SnSi2O6 in #21 was studied in rSCAN, where its calculated band gap E_g equals 3.91 eV.
Within r²SCAN, Ta3Ge4Si2 in C222 is found to have a calculated band gap E_g of 0.00 eV.
Within PBE, AlMn8Nb2Zr in #156 is found to have a calculated band gap E_g of 0.00 eV.
Within r2SCAN0, Ba4SiGe3O12 in #1 is found to have a calculated band gap E_g of 6.58 eV.